## magnesia (MgO), Al dopant on a Mg site (Al_Mg), +1 charge state, 1 × 10²⁰ defects per cm³, at 300 K within the relaxation time approximation, excluding scattering by free carriers
r²SCAN + T-matrix and Boltzmann transport results
remark: this method missed its lab check on dopants that give free carriers; the defect's scattering is probably a little low
phonon frequency (below which 50% of the heat is carried): 6.3 THz
phonon mean free path (below which 50% of the heat is carried): 40 nm

## gas-phase dissociation ZrMe(OMe)⁺ → Zr(OMe) + CH3⁺
ωB97M-V//ωB97X-D3(BJ) results
remark: not checked against measurements
dissociation energy at 0 K: 6.65 eV

## silicon (Si), interstitial C atom (C_i), charge -1, spin 1/2, about Cs symmetry, nucleus: Si with 4 Si at 2.32 to 2.36 Å, 3.68 Å from the atom with the most spin, mean of 2 alike
DFT-HSE06 results
net spin on the atom (in its Voronoi cell): 0.027 electrons
net s spin on the atom (in its PAW sphere): 0.003 electrons
net p spin on the atom (in its PAW sphere): 0.006 electrons
net d spin on the atom (in its PAW sphere): 0.001 electrons

## the gas-phase dissociation HfF4(NMe3) → HfF4 + NMe3
B2GP-PLYP-D3(BJ)//ωB97X-D3(BJ) results
remark: not checked against measurements
bond dissociation energy at 0 K: 1.33 eV

## gaseous ReF3, name: rhenium trifluoride
CCSD(T)//ωB97X-D3(BJ) results
remark: not checked against measurements
vertical ionization energy: 9.02 eV
adiabatic ionization energy: 8.96 eV
vertical electron affinity: 0.98 eV
adiabatic electron affinity: 1.97 eV
anion vertical detachment energy: 2.26 eV

## the gas-phase reaction MoOCl4 + Si(OH)(CH3)(OSiH3)2 → MoO(OSi(CH3)(OSiH3)2)Cl3 + HCl, second reactant: a molecular model of a silanol beside a methyl; surface modeled: a low-k organosilicate
PW6B95-D3(BJ)//ωB97X-D3(BJ) results
remark: not checked against measurements; the new group bends back onto the metal, which a surface may not allow
reaction enthalpy at 298 K: -46.7 kJ/mol

## clean (110) facet of W, reaction Hf(NEtMe)4 → C12H31HfN4* + H* (by C-H scission; Hf(NEtMe)4 = tetrakis(ethylmethylamido)hafnium) at a full inhibitor layer of acetic acid (bound by AcOH → C2H3O2* + ½ H2; 7.4 per nm²), 1.48 nm² supercell, gas pressure 10 Pa
transition-state theory on r²SCAN+rVV10 results
remark: not checked against measurements; from a constrained structure, not a true saddle; the final products' energy is unknown; the inhibitors move aside, over an unknown barrier; with estimated vibrations
log10 of the net rate per site in s⁻¹, ignoring competing reactions (150 °C): -41.7
log10 of the net rate per site in s⁻¹, ignoring competing reactions (250 °C): -35.1
log10 of the net rate per site in s⁻¹, ignoring competing reactions (350 °C): -30.6

## zinc telluride (ZnTe), Cd dopant on a Zn site (Cd_Zn), neutral, defect concentration 1 × 10²⁰ cm⁻³
r²SCAN + T-matrix and Boltzmann transport results
remark: this method missed its lab check; a lower structure may have been missed; this charge state may not be the stable one
lattice thermal conductivity at 300 K (free paths limited by boundaries to 20 nm): 2.71 W/(m K)
lattice thermal conductivity at 300 K (free paths limited by boundaries to 100 nm): 5.50 W/(m K)
lattice thermal conductivity at 300 K (free paths limited by boundaries to 1000 nm): 10.5 W/(m K)